## YPdGa2 (Cmcm, No. 63), neutral missing Pd atom (v_Pd), 32-atom host supercell, chemical potentials taken from the elemental phases
HSE06 results
remark: doubtful: it includes the strain energy of another functional's geometry
energy of formation: 2.92 eV

## TaCoCuAl(110) (F-43m, No. 216), film thickness 6.3 Å
optB86b-vdW results
E_vac − EF: 4.69 eV